[ωB97M-V//ωB97X-D3(BJ)] gas-phase dissociation AlMeCl⁺ → AlMe⁺ + Cl (remark: not checked against measurements): dissociation energy at 0 K = 4.42 eV
[ωB97M-V//ωB97X-D3(BJ)] removal of one neutral hydrogen atom from gaseous SbHCl2⁻ to leave SbCl2⁻ (remark: not checked against measurements; a ground state's spin is unsure): dissociation energy at 0 K = 2.51 eV
[ωB97M-V//ωB97X-D3(BJ)] gas-phase dissociation SbHMe⁻ → SbMe + H⁻ (remark: not checked against measurements): dissociation energy at 0 K = 2.93 eV
[ωB97M-V//ωB97X-D3(BJ)] gas-phase dissociation HfCl2(OtBu)⁻ → HfCl(OtBu) + Cl⁻ (remark: not checked against measurements; the spin-orbit correction may lower a closed shell slightly too much): dissociation energy at 0 K = 2.38 eV
[ωB97M-V//ωB97X-D3(BJ)] gas-phase dissociation Hf(NH2)2(NMe2)2⁺ → Hf(NH2)2(NMe2)⁺ + NMe2 (remark: not checked against measurements): dissociation energy at 0 K = 2.56 eV
[ωB97M-V//ωB97X-D3(BJ)] CHF2CH2 + H⁺ dissociation channel of isolated CH3CHF2⁺, parent molecule: 1,1-difluoroethane (remark: not checked against measurements): dissociation energy at 0 K = 6.36 eV
[ωB97M-V//ωB97X-D3(BJ)] the gas-phase dissociation Co(CO)(NO)(PF3)⁻ → Co(CO)(NO) + PF3⁻ (remark: not checked against measurements; spin-contaminated): dissociation energy at 0 K = 3.29 eV
[ωB97M-V//ωB97X-D3(BJ)] gas-phase dissociation NiCl2(py)⁺ → NiCl2⁺ + pyridine, py: pyridine (remark: not checked against measurements; a ground state's spin is unsure; spin-contaminated): dissociation energy at 0 K = 3.26 eV